Q: What does r2SCAN give for S at the Σ9 (221)[1-10] symmetric tilt grain boundary in fcc Ag (one solute atom per 0.76 nm²) (remark: not checked against measurements)?
A: The E_seg^FS (substitutional site in bulk Ag → most stable site on either fracture surface, negative = bound) is -1.34 eV.